Calculated properties

PBEsol ΔSCF on r2SCAN+rVV10 geometries gives a surface Hf atom (bonded to 5 O, and to O of the adsorbate; 0.9 Å below the adsorbate-free surface's top heavy atom) beside reacted acetic acid (split into C2H3O (on Hf and O) and OH (on Hf)) on bare (001) surface of monoclinic HfO2 (θ = 0.95 nm⁻²) (remark: its lab check passed, but had no case like this; the surface is metastable, as it has a lower form; its calibration, in a metal, may not carry over; other products may be lower; less sure for a transition metal in a compound) a BE(Hf 4f7/2) relative to E_vac of the surface prior to adsorption (single-line experimental calibration) of 21.67 eV.
PBEsol ΔSCF on r2SCAN+rVV10 geometries predicts that a Hf atom (in C10H10ClHf; bonded to Cl and 10 C, and to O of the surface) of the adsorbed product of the step O-H* + HfCp2Cl2 → O-Hf(C5H5)2Cl* + HCl on α-cristobalite SiO2(101) surface with 4.9 single silanol groups per nm² (θ = 0.61 nm⁻²) (remark: its lab check passed, but had no case like this; its calibration, in a metal, may not carry over; the product may have lower forms; less sure for a transition metal in a compound) has a BE(Hf 4f7/2) relative to E_vac of the surface prior to adsorption (single-line experimental calibration) of 22.05 eV.
PBEsol ΔSCF on r2SCAN+rVV10 geometries predicts that a Hf atom (in Br3Hf; bonded to 3 Br, and to 3 O of the surface) of the adsorbed product of the step O-H* + HfBr4 → O-HfBr3* + HBr on hydroxylated α-Al2O3(0001) surface with 15.3 bridging OH groups per nm² (θ = 0.73 nm⁻²) (remark: its lab check passed, but had no case like this; its calibration, in a metal, may not carry over; the product may have lower forms; less sure for a transition metal in a compound) has a BE(Hf 4f7/2) relative to E_vac of the surface prior to adsorption (single-line experimental calibration) of 20.62 eV.
r2SCAN ΔSCF on r2SCAN+rVV10 geometries gives a Hf atom (in Cl3Hf; bonded to 3 Cl, and to 2 O of the surface) of the adsorbed product of the step O-H* + HfCl4 → O-HfCl3* + HCl on (2×1)-reconstructed Si(100) surface with one Si–OH and one Si–H per dimer, all Si–OH on the same side of the row (θ = 0.85 nm⁻²) (remark: its lab check passed, but had no case like this; its calibration, in a metal, may not carry over; the product may have lower forms; less sure, as electrons probably drifted into a level that the hole pulls down; less sure for a transition metal in a compound) a BE(Hf 4f7/2) relative to E_vac of the surface prior to adsorption (single-line experimental calibration) of 21.59 eV.
r2SCAN ΔSCF on r2SCAN+rVV10 geometries predicts that a Hf atom (in C9H24HfN3; bonded to 3 N, and to O of the surface) of the adsorbed product of the step O-H* + Hf(NEtMe)4 → O-Hf(NEtMe)3* + HNEtMe on Ge(100)-(2×1), with one OH and one H on each dimer, and every OH on the same side of the row (coverage 0.78 per nm²) (remark: its lab check passed, but had no case like this; its calibration, in a metal, may not carry over; the product may have lower forms; less sure for a transition metal in a compound) has a BE(Hf 4f7/2) relative to E_vac of the surface prior to adsorption (single-line experimental calibration) of 19.96 eV.